DFT results

triclinic LiSrCuCl5F (space group P1, No. 1); SevenNet-0 (machine-learned potential); shear modulus (Hill average): 7.16 GPa; Young's modulus (Hill average): 19.52 GPa; highest zone-centre vibration of the computed cell: 398.9 cm⁻¹; energy of mixing from LiSrCuF6 and LiSrCuCl6 in the P312 structure: -7.590 meV/atom; Poisson's ratio (Hill average): 0.363; longitudinal speed of sound in a polycrystal: 3.371 km/s
SrHgAsI (space group R-3m); rVV10; shear modulus (Hill average): 10.62 GPa; Young's modulus (Hill average): 28.06 GPa; elastic constant C11: 54.59 GPa; elastic constant C12: 22.33 GPa; elastic constant C13: 14.36 GPa; elastic constant C33: 33.15 GPa
monoclinic Ni4HgSb (space group C2/m, No. 12); MACE-MPA-0 (machine-learned potential); shear modulus (Hill average): 24.35 GPa; Young's modulus (Hill average): 68.85 GPa; Poisson's ratio (Hill average): 0.414; longitudinal speed of sound in a polycrystal: 3.888 km/s; transverse speed of sound in a polycrystal: 1.491 km/s; elastic Debye temperature: 208.5 K
trigonal In2GaN2As (space group P3m1, No. 156); DFT-PBEsol; shear modulus (Hill average): 31.71 GPa; Young's modulus (Hill average): 85.95 GPa; elastic constant C11: 144.4 GPa; elastic constant C12: 76.13 GPa; elastic constant C13: 68.26 GPa; elastic constant C33: 180.6 GPa
orthorhombic Mg2HgZnTe2Se2 (space group Pmm2, No. 25); DFT-PBEsol; shear modulus (Hill average): 15.48 GPa; Young's modulus (Hill average): 41.70 GPa; highest zone-centre vibration of the computed cell: 275.7 cm⁻¹; energy of mixing from Mg2HgZnTe4 and Mg2HgZnSe4 in the Pmm2 structure: 16.36 meV/atom; Poisson's ratio (Hill average): 0.347; longitudinal speed of sound in a polycrystal: 3.555 km/s
HfTaSi (space group Ima2); PET-OMat-S (machine-learned potential); shear modulus (Hill average): 103.1 GPa; Young's modulus (Hill average): 257.3 GPa; Poisson's ratio (Hill average): 0.248; longitudinal speed of sound in a polycrystal: 4.983 km/s; transverse speed of sound in a polycrystal: 2.883 km/s; elastic Debye temperature: 368.4 K
trigonal Cd2HgSe2Te (space group P3m1, No. 156); DFT-PBEsol; shear modulus (Hill average): 14.01 GPa; Young's modulus (Hill average): 38.30 GPa; elastic constant C11: 71.28 GPa; elastic constant C12: 39.16 GPa; elastic constant C13: 33.57 GPa; elastic constant C33: 74.80 GPa
L12 Pt3Pd; EAM (force field); shear modulus (Hill average): 64.11 GPa; Young's modulus (Hill average): 178.9 GPa; elastic constant C11: 343.1 GPa; elastic constant C12: 254.1 GPa; elastic constant C44: 81.92 GPa; Poisson's ratio (Hill average): 0.395
PCl3 (space group P63); PBEsol+D3(BJ); shear modulus (Hill average): 4.57 GPa; Young's modulus (Hill average): 11.81 GPa; elastic constant C11: 15.29 GPa; elastic constant C12: 5.33 GPa; elastic constant C13: 8.31 GPa
rhombohedral MgSnCl6 (space group R-3, No. 148); SevenNet-l3i5 (machine-learned potential); shear modulus (Hill average): 17.11 GPa; Young's modulus (Hill average): 42.16 GPa; elastic constant C11: 43.89 GPa; elastic constant C12: 9.57 GPa; elastic constant C13: 19.62 GPa; elastic constant C33: 56.60 GPa
ScNi2B2 (space group C2/c); MACE-MPA-0 (machine-learned potential); shear modulus (Hill average): 71.81 GPa; Young's modulus (Hill average): 187.2 GPa; Poisson's ratio (Hill average): 0.304; longitudinal speed of sound in a polycrystal: 6.760 km/s; transverse speed of sound in a polycrystal: 3.589 km/s; elastic Debye temperature: 537.6 K
tetragonal Y2Sc2Sn2N (space group I4/mmm, No. 139); PET-OMat-S (machine-learned potential); shear modulus (Hill average): 47.89 GPa; Young's modulus (Hill average): 118.9 GPa; elastic constant C11: 148.0 GPa; elastic constant C12: 45.09 GPa; elastic constant C13: 40.64 GPa; elastic constant C33: 141.9 GPa
tetragonal MgBeSn2As4 (space group I-4, No. 82); PET-OMAD-S (machine-learned potential); shear modulus (Hill average): 26.35 GPa; Young's modulus (Hill average): 68.23 GPa; elastic constant C11: 76.01 GPa; elastic constant C12: 43.69 GPa; elastic constant C13: 43.81 GPa; elastic constant C33: 84.39 GPa
tetragonal MoPtAl2 (space group P4/mmm, No. 123); PET-MAD-S 1.6 (machine-learned potential) (remark: doubtful: it relaxed to a cell whose proportions differ from the given one's by over 8%); shear modulus (Hill average): 74.32 GPa; Young's modulus (Hill average): 196.2 GPa; elastic constant C11: 254.3 GPa; elastic constant C12: 182.9 GPa; elastic constant C13: 140.6 GPa; elastic constant C33: 216.7 GPa
tetragonal Cu2YGaS4 (space group I-4, No. 82); MACE-MPA-0 (machine-learned potential); shear modulus (Hill average): 11.25 GPa; Young's modulus (Hill average): 31.79 GPa; elastic constant C11: 70.36 GPa; elastic constant C12: 54.53 GPa; elastic constant C13: 55.52 GPa; elastic constant C33: 81.50 GPa
orthorhombic Ag2PbSTe2 (space group Cmc2_1, No. 36); PET-OMat-S (machine-learned potential); shear modulus (Hill average): 6.42 GPa; Young's modulus (Hill average): 18.21 GPa; Poisson's ratio (Hill average): 0.417; longitudinal speed of sound in a polycrystal: 2.718 km/s; transverse speed of sound in a polycrystal: 1.025 km/s; elastic Debye temperature: 108.9 K
cubic LiNbIrIn (space group F-43m, No. 216); PET-OMat-S (machine-learned potential); shear modulus (Hill average): 68.02 GPa; Young's modulus (Hill average): 177.9 GPa; elastic constant C11: 214.7 GPa; elastic constant C12: 123.9 GPa; elastic constant C44: 89.15 GPa; Poisson's ratio (Hill average): 0.308
Pt4Al7Sn (space group P-43m); DFT (r2SCAN); shear modulus (Hill average): 41.59 GPa; Young's modulus (Hill average): 113.6 GPa; highest zone-centre vibration of the computed cell: 315.1 cm⁻¹; energy of mixing from PtSn2 and PtAl2 in the Fm-3m structure: 14.43 meV/atom; Poisson's ratio (Hill average): 0.366; longitudinal speed of sound in a polycrystal: 4.814 km/s
cubic perovskite CaNbO3 (space group Pm-3m, No. 221); MACE-MPA-0 (machine-learned potential); shear modulus (Hill average): 65.92 GPa; Young's modulus (Hill average): 177.4 GPa; elastic constant C11: 376.2 GPa; elastic constant C12: 99.12 GPa; elastic constant C44: 38.05 GPa; Poisson's ratio (Hill average): 0.346
rhombohedral YTiN2 (space group R-3m, No. 166); PET-MAD-S 1.6 (machine-learned potential); shear modulus (Hill average): 147.9 GPa; Young's modulus (Hill average): 354.7 GPa; elastic constant C11: 369.1 GPa; elastic constant C12: 97.92 GPa; elastic constant C13: 105.1 GPa; elastic constant C33: 418.1 GPa
tetragonal KRb2CuO2 (space group I4/mmm, No. 139); SevenNet-l3i5 (machine-learned potential); shear modulus (Hill average): 8.36 GPa; Young's modulus (Hill average): 22.95 GPa; elastic constant C11: 47.75 GPa; elastic constant C12: 11.83 GPa; elastic constant C13: 20.65 GPa; elastic constant C33: 78.48 GPa
tetragonal LaY3O4F4 (space group I4mm, No. 107); SevenNet-l3i5+D3(BJ) (machine-learned potential); shear modulus (Hill average): 43.38 GPa; Young's modulus (Hill average): 116.1 GPa; highest zone-centre vibration of the computed cell: 594.9 cm⁻¹; Poisson's ratio (Hill average): 0.338; longitudinal speed of sound in a polycrystal: 5.774 km/s; transverse speed of sound in a polycrystal: 2.855 km/s
rhombohedral InAlO3 (space group R3c, No. 161); PET-OMat-S (machine-learned potential); shear modulus (Hill average): 90.88 GPa; Young's modulus (Hill average): 230.9 GPa; elastic constant C11: 345.9 GPa; elastic constant C12: 143.9 GPa; elastic constant C13: 86.49 GPa; elastic constant C33: 232.5 GPa
orthorhombic MgHgZnS3 (space group Pmm2, No. 25); PET-OMat-S (machine-learned potential); shear modulus (Hill average): 22.23 GPa; Young's modulus (Hill average): 59.04 GPa; Poisson's ratio (Hill average): 0.328; longitudinal speed of sound in a polycrystal: 4.346 km/s; transverse speed of sound in a polycrystal: 2.200 km/s; elastic Debye temperature: 257.1 K